Calculated properties

Calculations on tetragonal Zr$_{5}$Ru$_{4}$Au [P4/mmm, tetragonal] with r2SCAN yield a wavelength (dip in reflectance) of 460 nm and a reflectance (dip in reflectance) of 45 %.
With r2SCAN shifted to the HSE06 gap, we obtain for monoclinic ordered Mg$_{1.5}$Zn$_{1.5}$As$_{2}$ [Cm, monoclinic] a calculated onset above band gap of 0.32 eV, an onset of direct absorption at 10 per μm of 2.11 eV, a direct absorption at 589 nm of 9.7 per μm and an efficiency of an ideal solar cell 0.5 μm thick by direct absorption of 24.4 %.
With r2SCAN, we obtain for monoclinic Y$_{6}$Au$_{2}$Se$_{3}$S [C2/m, monoclinic] a width of hyperbolic range of 0.00 eV and a mean interband ε2 from 800 to 2500 nm of 22.
Calculations on V(SO4)2 [C2/m] with r2SCAN+U+rVV10 yield a calculated band gap of 1.6 eV.
Calculations on monoclinic RbSr$_{2}$IO$_{6}$ [P2$_{1}$/c, monoclinic] with r2SCAN yield an energy above hull of 0.0 meV/atom, a cohesive energy of 4.17 eV/atom, a density of 4.94 g/cm³ and a formation energy with spin-orbit coupling of -1.892 eV/atom.
With r2SCAN, we obtain for monoclinic Ca$_{3}$Co$_{4}$Ga$_{2}$ [C2/m, monoclinic] a field gradient Vzz (Ga) of 10.8 ×10²¹ V/m², a field gradient's asymmetry (Ga) of 0.49, a quadrupole coupling size (Ga) of 44.8 MHz and a highest NQR line (Ga) of 23.3 MHz.
With r2SCAN, we obtain for LaNiAu2 [Cmcm] a permittivity at 633 nm (ε1) of -0.30 and a permittivity at 633 nm (ε2) of 19.
With r2SCAN+rVV10, we obtain for tetragonal Ba$_{2}$Ca$_{2}$BiAsO [I4mm, tetragonal] a bulk over shear modulus of 1.52, a longitudinal sound speed of 3.99 km/s, a transverse sound speed of 2.36 km/s, a mean sound speed of 2.61 km/s, a Debye temperature of 254 K and a minimum lattice thermal conductivity of 0.52 W/(m K).
Calculations on tetragonal SrRh$_{2}$Ga$_{2}$B [P4/mmm, tetragonal] with r2SCAN yield a mean Bader basin volume (Sr) of 17.9 Å³, a mean Bader basin volume (Rh) of 18.6 Å³, a mean Bader basin volume (Ga) of 18.4 Å³ and a mean Bader basin volume (B) of 9.1 Å³.
With r2SCAN, we obtain for monoclinic Au$_{6}$Zn$_{5}$Al [C2/m, monoclinic] a field gradient Vzz (Al) of -0.27 ×10²¹ V/m², a field gradient's asymmetry (Al) of 0.80, a quadrupole coupling size (Al) of 0.968 MHz and a highest NQR line (Al) of 0.264 MHz.
With r2SCAN, we obtain for recoil-free γ-ray resonance absorption by ruthenium-99 in tetragonal Ta$_{4}$CrRu$_{3}$ [P4/mmm, tetragonal] a mean isomer shift against Ru metal of -0.01 mm/s.
Calculations on HfZr3Si4 [Pm] with r2SCAN yield an electrons per atom (filled shells, Hf 5d) of 3.3, a band centre from the Fermi level (filled shells, Hf 5d) of -2.59 eV, an electrons per atom (filled shells, Zr 4d) of 3.3, a band centre from the Fermi level (filled shells, Zr 4d) of -2.42 eV, an electrons per atom (filled shells, Si 3p) of 2.9 and a band centre from the Fermi level (filled shells, Si 3p) of -3.84 eV.
Calculations on orthorhombic KNiVO$_{4}$·H$_{2}$O [Pmn2$_{1}$, orthorhombic] with r2SCAN+U yield an electrons per atom (filled shells, O 2p) of 5.0, a band centre from the valence band top (filled shells, O 2p) of -2.66 eV, an electrons per atom (filled shells, H 1s) of 0.4 and a band centre from the valence band top (filled shells, H 1s) of -7.43 eV.
Calculations on monoclinic Ba$_{2}$Au$_{2}$Bi$_{3}$ [C2/m, monoclinic] with r2SCAN+rVV10 yield an interband ε2 (0.5 eV) of 40, an interband ε2 (0.75 eV) of 37, an interband ε2 (1 eV) of 29, an interband ε2 (1.25 eV) of 28, an interband ε2 (1.5 eV) of 28 and an interband ε2 (2 eV) of 19.
Calculations on orthorhombic CrPN$_{3}$ [Amm2, orthorhombic] with r2SCAN yield a field gradient Vzz (Cr) of 11.9 ×10²¹ V/m², a field gradient's asymmetry (Cr) of 0.56, a quadrupole coupling size (Cr) of 43.1 MHz, a highest NQR line (Cr) of 22.6 MHz, a field gradient Vzz (P) of -4.26 ×10²¹ V/m² and a field gradient's asymmetry (P) of 0.44.
With r2SCAN, we obtain for tetragonal VRhPt$_{2}$ [P4/mmm, tetragonal] a site moments (V) of 1.38 μB, a site moments (Rh) of -0.47 μB and a site moments (Pt) of -0.17 μB.